Computed values

Q: What does r2SCAN+rVV10 with HSE06 band edges give for copper gallium sulfide (110) with a cubic cadmium selenide (110) overlayer?
A: The VBO (CdSe relative to CuGaS2) is -0.499 eV and the CBO (CdSe relative to CuGaS2) is -1.29 eV.

Task: estimate the r2SCAN+rVV10 with HSE06 band edges result for strontium titanate (100) with a gallium antimonide (100) overlayer.
Answer: VBO (GaSb relative to SrTiO3) 3.46 eV and CBO (GaSb relative to SrTiO3) 0.740 eV

Q: What does r2SCAN+rVV10 with HSE06 band edges give for F-43m GaSb(110) on P42/mnm MgH2(110), fit 2?
A: The VBO (GaSb relative to MgH2) is 3.34 eV and the CBO (GaSb relative to MgH2) is -0.921 eV.

Q: What does r2SCAN+rVV10 with HSE06 band edges give for Ba2PdF6(100) with a tin selenide (010) [Cmcm] overlayer?
A: The VBO (SnSe relative to Ba2PdF6) is 3.02 eV and the CBO (SnSe relative to Ba2PdF6) is -0.517 eV.

Task: estimate the r2SCAN+rVV10 with HSE06 band edges result for hexagonal cadmium selenide (10-10) with a rubidium azide (100) overlayer.
Answer: VBO (RbN3 relative to CdSe) -0.925 eV and CBO (RbN3 relative to CdSe) 3.18 eV

Q: What does r2SCAN+rVV10 with HSE06 band edges give for xenon(110) with a magnesium silicide (110) overlayer, fit 3?
A: The VBO (Mg2Si relative to Xe) is 4.76 eV and the CBO (Mg2Si relative to Xe) is -1.67 eV.

Q: What does r2SCAN+rVV10 with HSE06 band edges give for DyNiSb(110) with a gallium(III) selenide (010) overlayer (remark: 4f levels left out)?
A: The VBO (Ga2Se3 relative to DyNiSb) is -1.08 eV and the CBO (Ga2Se3 relative to DyNiSb) is 0.545 eV.

Task: estimate the r2SCAN+rVV10 with HSE06 band edges result for AgScO2(01-12) with a barium selenide (100) overlayer.
Answer: VBO (BaSe relative to AgScO2) 1.06 eV and CBO (BaSe relative to AgScO2) 0.205 eV

Task: estimate the r2SCAN+rVV10 with HSE06 band edges result for boron arsenide (110) with a BST50(100) [perovskite (110)] overlayer.
Answer: VBO (BaSrTi2O6 relative to BAs) -3.18 eV and CBO (BaSrTi2O6 relative to BAs) -1.63 eV

Task: estimate the r2SCAN+rVV10 with HSE06 band edges result for copper gallium sulfide (101) with a zinc oxide (11-20) overlayer.
Answer: VBO (ZnO relative to CuGaS2) -1.60 eV and CBO (ZnO relative to CuGaS2) -1.27 eV

Task: estimate the r2SCAN+rVV10 with HSE06 band edges result for tetragonal barium titanate (100) with a RbLaSe2(10-14) overlayer.
Answer: VBO (RbLaSe2 relative to BaTiO3) 2.24 eV and CBO (RbLaSe2 relative to BaTiO3) 1.82 eV

Task: estimate the r2SCAN+rVV10 with HSE06 band edges result for R-3m CsICl2(01-12) on F-43m ZnS(110).
Answer: VBO (CsICl2 relative to ZnS) -0.577 eV and CBO (CsICl2 relative to ZnS) -0.775 eV